## gaseous W(CO)4(py)⁺, doublet, cation of: tetracarbonyl(pyridine)tungsten
ωB97X-D3(BJ) results
center-to-ligand d_min(W–C): 2.004 Å
max. central atom-ligand distance d(W-C): 2.066 Å
interatomic distance d(W-N): 2.212 Å
smallest C–W–C valence angle: 87 °
maximum C–W–C valence angle: 179 °
minimum bond angle θ(C–W–N): 91 °